Relaxed structures from a DFT study of the reaction RuCl2(CO)3* → RuCl2(CO)2* + CO* on Ru/Si-terminated CsCl-type RuSi(110) precovered with 4.1 I per nm²

They can include metastable forms and reference structures, such as a clean host or a free molecule. Learned potentials proposed many of the starting structures, and made any amorphous part.

A slab (I4Ru32Si32), relaxed in rev-vdW-DF2 with the first 32 atoms held:
68
Lattice="10.1525 0 0 -3.3842 9.5719 0 0 0 25" pbc="T T F"
Ru 0.846 1.196 6
Si 3.384 1.196 6
Ru 5.922 1.196 6
Si 8.46 1.196 6
Si 0 3.59 6
Ru 2.538 3.59 6
Si 5.076 3.59 6
Ru 7.614 3.59 6
Ru -0.846 5.982 6
Si 1.692 5.982 6
Ru 4.23 5.982 6
Si 6.768 5.982 6
Si -1.692 8.375 6
Ru 0.846 8.375 6
Si 3.384 8.375 6
Ru 5.922 8.375 6
Si 0 0 8.072
Ru 2.538 0 8.072
Si 5.076 0 8.072
Ru 7.614 0 8.072
Ru -0.846 2.393 8.072
Si 1.692 2.393 8.072
Ru 4.23 2.393 8.072
Si 6.768 2.393 8.072
Si -1.692 4.786 8.072
Ru 0.846 4.786 8.072
Si 3.384 4.786 8.072
Ru 5.922 4.786 8.072
Ru -2.538 7.179 8.072
Si 0 7.179 8.072
Ru 2.538 7.179 8.072
Si 5.076 7.179 8.072
Ru 0.843 1.199 10.114
Ru 5.92 1.199 10.114
Ru 2.535 3.59 10.113
Ru 7.61 3.592 10.114
Ru -0.848 5.985 10.114
Ru 4.227 5.985 10.113
Ru 0.842 8.378 10.113
Ru 5.919 8.376 10.114
Si 3.384 1.197 10.175
Si 8.46 1.196 10.176
Si -0.005 3.592 10.2
Si 5.072 3.592 10.199
Si 1.692 5.982 10.174
Si 6.768 5.983 10.175
Si -1.696 8.378 10.2
Si 3.38 8.379 10.199
Ru 2.585 0.042 12.18
Ru 7.665 0.039 12.18
Ru 4.21 2.333 12.18
Ru 9.283 2.334 12.18
Si 1.627 2.438 12.217
Si 6.704 2.439 12.216
Si -1.63 4.743 12.183
Si 3.445 4.743 12.185
Ru 0.897 4.824 12.179
Ru 5.969 4.828 12.18
Ru 2.515 7.12 12.178
Ru 7.594 7.118 12.18
Si -0.065 7.226 12.217
Si 5.011 7.224 12.217
Si -3.323 9.528 12.185
Si 1.754 9.529 12.184
I 3.124 1.382 14.63
I 8.185 1.39 14.628
I 1.415 6.178 14.628
I 6.507 6.168 14.63
